Calculated properties

Task: estimate the DLPNO-CCSD(T)/CBS//B3LYP-D4 plus ωB97M-V/SMD solvation result for HO2⁻ cleavage of the Si–N bond in SiH(OH)2–NHSiH3 (Si3N4 cluster model) in aqueous solution, without O–O bond scission (with 3 extra explicit water molecules and 1 M etchant, via an associative route) (remark: this method missed its lab check).
Answer: Gibbs free energy of the reactant complex relative to the separated reactants at 25 °C -9.7 kJ mol⁻¹, ΔG‡(TS1) vs. separated reactants (Si–O formation, 25 °C) 20.0 kJ mol⁻¹, G(first intermediate, adduct) − G(separated reactants) at 25 °C 7.4 kJ mol⁻¹, G_rel of the 2nd TS (H transfer, 25 °C, reference: reactants at infinite separation) 25.5 kJ mol⁻¹, free energy of intermediate 2 (an adduct) with respect to the isolated reactants at 25 °C 16.2 kJ mol⁻¹ and ΔG‡ for Si-N bond cleavage via TS3 measured from the separated reactants at 25 °C 17.2 kJ mol⁻¹

Task: estimate the DD-RSH-CAM result for C on O's site in HfO2 [Pca21] (on the 4a site with 4 Hf + 3 O neighbours at a mean 2.33 Å).
Answer: zero-phonon line energy E_ZPL for capture of a hole by the defect with charge +3 3.60 eV, lattice relaxation energy for hole capture by the +3 charge state 2.12 eV, mean phonon energy Eph for capture of a hole by the +3 charge state 89 meV, ΔEb (classical, nonradiative hole capture, q = +3) 0.26 eV, vertical emission energy for radiative hole capture by the +3 state 1.49 eV and spectral width of the emission at T = 300 K (h⁺ capture, initial q = +3) 1.06 eV

Task: estimate the transition-state theory on r2SCAN+rVV10 result for the reaction O-H* + Ti(NMe2)4 → O-Ti(NMe2)3* + HNMe2 (first ligand exchange) on hydroxylated m-ZrO2 ((-111)) with surface densities of 2.3 terminal OH, 2.3 bridging OH and 2.3 H2O per nm² (lateral cell area of 1.33 nm²) (remark: this method missed its lab check on barriers; a barrierless path may exist; a lower path may exist).
Answer: log10 of the surface reaction rate constant in s⁻¹, starting from the adsorbed state, at 100 °C 11.2, log10 of the surface reaction rate constant in s⁻¹, starting from the adsorbed state, at 200 °C 11.5, log10 of the surface reaction rate constant in s⁻¹, starting from the adsorbed state, at 300 °C 11.6 and log10 of the surface reaction rate constant in s⁻¹, starting from the adsorbed state, at 400 °C 11.8

Q: What does r2SCAN+rVV10 give for an orthorhombic (Pca2_1) ZrO2(001) ferroelectric capacitor with Zr-terminated ZrB2(0001) electrodes at zero bias (8 cation layers thick, AlB2-type ZrB2 strained to match the film, abrupt interfaces, single domain, polarization referenced to cubic fluorite) (remark: not checked against measurements; the film became distorted at an interface)?
A: The P⊥(mid-film)/P⊥(bulk) is 94 %.

Q: What does r2SCAN give for Cl bound to the Si vacancy in zirconium disilicide (ZrSi2) [Cmcm, No. 63] (energetically preferred Si site, 10 Si and 4 Zr in the coordination shell of Cl)?
A: The ħω_min of the three Cl normal modes (frozen host) is 17 meV, the energy quantum of the second-highest of the three localised chlorine vibrations with the host held fixed is 23 meV and the vibrational quantum hν of Cl in a rigid host (stiffest of three modes) is 24 meV.

Q: What does r2SCAN+rVV10 give for layered hexagonal (held flat) GaN with Zn on 16.7% of the cation sites and Si on 16.7% of the cation sites (clamped to the wurtzite phase's (0001) plane at 0% biaxial strain, one quasi-random Ga32Zn8Si8N48 cell) (remark: not checked against measurements)?
A: The total energy relative to the wurtzite-structure film is 561.4 meV per formula unit.

Task: estimate the r2SCAN ΔSCF on r2SCAN+rVV10 geometries result for a surface Zn atom (bonded to 4 O, and to O of the adsorbate; 1.1 Å below the adsorbate-free surface's top heavy atom) beside the adsorbed product of the step OH* + H2O2 → OOH* + H2O on hydroxylated (0001) slab of wurtzite ZnO (bridging OH: 5.6 nm⁻²) (0.92 nm⁻² coverage) (remark: the slab has an unscreened polarization field; the product may have lower forms).
Answer: ΔBE_final(Zn 2p3/2) vs. substrate peak 0.35 eV

Q: What does PBE0-D3(BJ)//ωB97X-D3(BJ) give for the reactant complex of the gas-phase ligand exchange IrCl3 + AlH(CH3)2 → IrHCl2 + Al(CH3)2Cl (triplet) (remark: not checked against measurements; strong spin-orbit coupling is left out)?
A: The relative enthalpy ΔH at 298 K (isolated reactants taken as zero) is -173.8 kJ mol⁻¹.

Q: What does binary-encounter-Bethe (BEB) theory on G0W0 levels//ωB97X-D3(BJ) give for gaseous Ir(MeCp)(CO) (name: carbonyl(methylcyclopentadienyl)iridium) (remark: not checked against measurements; a ground state's spin is unsure)?
A: The Maxwellian-averaged ionization rate coefficient at an electron temperature of 2 eV is 1.6e-15 m³/s, the Maxwellian-averaged ionization rate coefficient at an electron temperature of 3 eV is 8.9e-15 m³/s, the Maxwellian-averaged ionization rate coefficient at an electron temperature of 5 eV is 4.4e-14 m³/s and the Maxwellian-averaged ionization rate coefficient at an electron temperature of 10 eV is 2e-13 m³/s.

Task: estimate the r2SCAN on PBEsol geometries result for randomly distributed substitutional Sn on Rh sites in rhodium (Rh) [Fm-3m, No. 225] (defect-to-lattice-site ratio 5.8:100).
Answer: approximate percentage of the projected density of states at EF on Rh atoms 99 % and approximate percentage of the projected density of states at EF on Sn atoms 1 %

Q: What does r2SCAN give for dangling bond on a silicon atom with two Si and one O nearest neighbors, in the vicinity of the Al2O3/Si(001) interface (0.6 Å into the Si from interface 1, the upper (001) face of Si against Al2O3, total charge 0, reaction: among the atoms of Si-H + HCl, a step that breaks Si-H and O-H and forms Si-Cl, Al-O and H-H) (remark: one path at one site in one model; a more direct path may be much lower; not checked against measurements)?
A: The transition-state energy ETS referenced to the isolated neutral passivated dangling bond and HCl(g) is 1.11 eV.

Task: estimate the r2SCAN result for an O atom (bonded to 4 In; 2.80 Å from the defect) at an O vacancy holding two H (charge 0; as two H on metals; the missing O was bonded to 4 In; nearest metals In at 2.2 Å, In at 2.2 Å, In at 2.2 Å, In at 2.4 Å and In at 3.7 Å) in amorphous In-Ga oxide (In:Ga = 3:1) (remark: such values missed their lab check; a learned potential made the glass).
Answer: ¹⁷O NMR quadrupolar coupling parameter C_Q -2.42 MHz and electric field gradient asymmetry parameter 0.53

Q: What does r2SCAN+rVV10 give for free-standing Al2O3(010) (θ parent phase, C2/m, thickness of 9 cation layers) (hkl relative to a 11.8 Å × 2.9 Å × 5.6 Å cell, unpassivated) (remark: not checked against measurements)?
A: The surface stress component parallel to the 5.61 Å lattice vector (positive = tensile) is -0.40 N/m and the surface stress ⊥ 5.61 Å cell edge (+ tensile, − compressive) is 3.43 N/m.

Task: estimate the r2SCAN with HSE06 band edges result for interstitial Ar in luzonite Ga3AlAs4 [P-43m] (an ordered alloy) (remark: a lower state may be missing).
Answer: sole stable charge state 0.00 e

Task: estimate the HSE06 result for phosphorus at the silicon position adjacent to phosphorus at the silicon position (P_Si–P_Si) in β-silicon nitride (μ_tot(q = +2) = 0 μB, μ_tot(q = +1) = 1 μB) (remark: one charge is never the lowest (negative U); the pair isn't bound at some charges; such values missed their lab check).
Answer: 0 K emission peak width (FWHM) for capture of a CBM electron by the +2 charge state 0.43 eV and spectral width of the emission at T = 0 K (h⁺ capture, initial q = +1) 0.77 eV

Task: estimate the rev-vdW-DF2 result for the band of the C-H stretch of CH3 bonded to N (the 2nd highest in wavenumber of 3 such; one mode per cell) at the reacting site after the step SiMe3(NMe2) → SiMe3* + NMe2* on bare hexagonal La2O3(0001) (A_cell = 1.2 nm²) (remark: not checked against measurements; the product may have lower forms).
Answer: IR intensity per cell from the dynamic dipole normal to the surface 0.7 km/mol

Task: estimate the LC-ωPBE-D3(BJ)/SMD//B3LYP-D4 result for HCl-assisted aqueous H2O2 oxidation of Si-H in the Si(SiH3)(OH)2-H model cluster of silicon (3 extra waters included explicitly, relative to the preassociated etchant at 1 M, multistep oxidation path) (remark: this method missed its lab check).
Answer: Gibbs free energy of the reactant complex relative to the separated reactants at 25 °C 10.4 kJ mol⁻¹, free energy of activation from the separated reactants to the first transition state at 25 °C (Si–O bond formation with 2 hydrogen transfers) 59.8 kJ mol⁻¹, G_rel of the intermediate (adduct, 25 °C, separated reactants as reference) 45.8 kJ mol⁻¹, second-transition-state Gibbs free energy relative to the reactant asymptote, H-O forms, Si-H breaks, O-O breaks and 2 H transfers, 25 °C 120.8 kJ mol⁻¹ and ΔGPC relative to isolated reactants (T = 25 °C) -449.2 kJ mol⁻¹

Q: What does PBE0-D3(BJ)/SMD//B3LYP-D4 give for the Ti-O bond cleavage of cluster Ti(OH)3-OTi(OH)3 (modelling TiO2) by aqueous oxalic acid (3 added explicit waters, c(etchant) = 1 mol/L, via initial addition of the new group to the metal) (remark: this method missed its lab check; includes the metal's uptake of water; the metal may hold too few waters; forms with a further bridge, which can be much lower, were left out)?
A: The Gibbs free energy of the reactant complex relative to the separated reactants at 25 °C is -10.0 kJ mol⁻¹, the ΔG‡(TS1) vs. separated reactants (Ti–O formation, 25 °C) is 4.9 kJ mol⁻¹, the ΔG(INT1) at 25 °C relative to separated reactants (scissile bond intact, incoming non-water ligand coordinated to the metal) is -20.2 kJ mol⁻¹, the ΔG(IM2) relative to isolated reactants (bond unbroken, new metal-bound group other than H₂O, T = 25 °C) is -62.8 kJ mol⁻¹, the ΔG‡ for Ti-O bond cleavage via TS3 measured from the separated reactants at 25 °C is -5.7 kJ mol⁻¹ and the ΔGPC relative to isolated reactants (T = 25 °C) is -39.9 kJ mol⁻¹.

Q: What does PBEsol on r2SCAN geometries give for Ta-for-Ti substitution in amorphous TiB2 (mean of the per-site values) (remark: not checked against measurements; a learned potential made the glass; sites were chosen for an easy hop of the host's atom)?
A: The energy gained on bringing a Ti vacancy from far away to a neighbouring site is 0.06 eV, the migration barrier into a neighboring Ti vacancy is 2.32 eV and the difference in vacancy-mediated diffusion activation energy from Ti self-diffusion, taken as barrier difference less vacancy binding energy is 0.52 eV.

Q: What does PBE0-D3(BJ) on r2SCAN+rVV10 geometries give for the reaction B-C + CH3OH → B-OCH3 + H-C of one molecule with one B-C bond in H-containing amorphous SiBCN (8 at.% H, simulated as Si28B24N54C8H10) (one representative bond, d(B–C) = 1.55 Å, attacked B bound to 2 N + 1 C, leaving C to 2 B + 2 Si, angles to the bond at C = 99°, 111°, 118°) (remark: the same calculation in r2SCAN+rVV10 missed its lab check on reaction energies; the glass is a bond-switching model; this glass's gap and easiest reactions may be those of defects)?
A: The ΔE_rxn (vs. free molecule + empty glass, negative = favourable) is -0.03 eV.

Task: estimate the result of a mean-field microkinetic model on RPBE//rev-vdW-DF2 (worse than guessing on published processes) for ruthenium thermal ALD on the Ru(10-11) surface by alternating Ru(TMM)(CO)3 and H2O pulses (doses: 10 Pa for 2 s then 100 Pa for 10 s, with 5 s purges, tmm: trimethylenemethane) (remark: this model missed its lab check; the model has no sink for the precursor's carbon, so any that stays limits growth; self-limited growth, with solid C favoured).
Answer: net Ru growth per cycle at 300 °C 0.27 atoms/nm²

Task: estimate the LAK on r2SCAN geometries result for an O atom (bonded to 2 Ga and 2 Zn; 3.34 Å from the defect) at an O vacancy holding two H (charge 0; as two H on metals; the missing O was bonded to 4 Zn; nearest metals Zn at 1.6 Å, Zn at 1.8 Å, Zn at 2.3 Å, Zn at 2.6 Å and Zn at 3.4 Å) in amorphous Ga-Zn oxide (Ga:Zn = 1:2) (remark: such values missed their lab check; a learned potential made the glass).
Answer: ¹⁷O NMR quadrupolar coupling parameter C_Q -3.29 MHz

Q: What does harmonic transition-state theory on rev-vdW-DF2 give for the reaction Si3H8* → SiH3SiH2* + SiH3* on Co/Si-terminated CoSi(100) precovered with 1.9 (EtCp) per nm² (1.56 nm² cell) (remark: this method missed its lab check on clean surfaces' barriers; it may split as it lands)?
A: The log₁₀ of the forward rate constant kf (s⁻¹) at 200 °C is 8.3, the log₁₀ of the forward rate constant kf (s⁻¹) at 300 °C is 9.1 and the log₁₀ of the forward rate constant kf (s⁻¹) at 400 °C is 9.6.

Q: What does transition-state theory on RPBE//r2SCAN+rVV10 give for the etch step (*NH)2(*O)SiF + H2O(g) → (*NH)2SiF(OH) + *OH (H2O breaking the Si-O back bond) on non-crystalline Si2N2O with functional groups at areal densities of 1.7 nm⁻² (NH2), 3.4 nm⁻² (OH) and 3.4 nm⁻² (NH) (Si center with initial d(Si–F) = 1.59 Å, d(Si–O) = 1.64 Å and d(Si–N) = 1.69, 1.71 Å, breaking the 1.64 Å bond, cell area 1.18 nm²) (remark: r2SCAN+rVV10 missed its lab check on barriers; a lower path may exist; its edge-sharing tetrahedra may be unusually reactive; one patch of a glass that a learned potential made; one site of one small amorphous model; the surface is metastable, as it has a lower form)?
A: The log10 of the reaction rate per free site in s⁻¹ from the gas phase at 1 Torr and 25 °C is -28.9, the log10 of the reaction rate per free site in s⁻¹ from the gas phase at 1 Torr and 250 °C is -15.6 and the log10 of the reaction rate per free site in s⁻¹ from the gas phase at 1 Torr and 600 °C is -8.4.